monoclinic Sc₃SiTe₂ (C2/m, monoclinic) by HISS → calculated electronic band gap 0.00 eV
Ni9CuAg2 (C2/m) by HSEsol (remark: doubtful: the cell isn't fully relaxed) → calculated electronic band gap 0.00 eV